interstitial hydrogen near the interfaces of Si$_{3}$N$_{4}$ with the two polar faces of Al$_{0.25}$Ga$_{0.75}$N, 5.8 Å into Al$_{0.25}$Ga$_{0.75}$N from interface 2, N face (000-1) of Al$_{0.25}$Ga$_{0.75}$N against Si$_{3}$N$_{4}$, bonded to 1 N at charge +1 and to 3 Al at charge -1
functional: DFT-r2SCAN
remark: one site in one model; one charge is only metastable; the H stays a proton, with its electrons on the stack's own atoms; the same calculation in HSE06 missed its lab check
E$_{t}$ − E$_{v}$ (+1/0), Al$_{0.25}$Ga$_{0.75}$N: 3.95 eV

an N vacancy near the interface of Al2O3 on Al0.25Ga0.75N(0001), 1.5 Å into the Al0.25Ga0.75N from interface 1, the Ga face, (0001), of Al0.25Ga0.75N against Al2O3, at a site bonded to 1 Al + 3 Ga
functional: DFT-r2SCAN
remark: one site in one model; one charge is only metastable; the defect moves or rebonds away from this site; the same calculation in HSE06 missed its lab check
E$_{t}$ − E$_{v}$ (+1/0), Al$_{0.25}$Ga$_{0.75}$N: 3.55 eV
E$_{t}$ − E$_{v}$ (+1/-1), Al$_{0.25}$Ga$_{0.75}$N: 3.16 eV

N dangling bond (backed by three Ga) with added H near the interface of SiO2 on the polar faces of Al0.25Ga0.75N, 1.1 Å from the SiO$_{2}$/N-face Al$_{0.25}$Ga$_{0.75}$N(000-1) interface (interface 2), on the Al$_{0.25}$Ga$_{0.75}$N side
functional: DFT-HSE06
remark: one site in one model; one charge is only metastable; a lower structure may be missing; this method missed its lab check
E$_{t}$ − E$_{v}$ (+2/+1), Al$_{0.25}$Ga$_{0.75}$N: -0.29 eV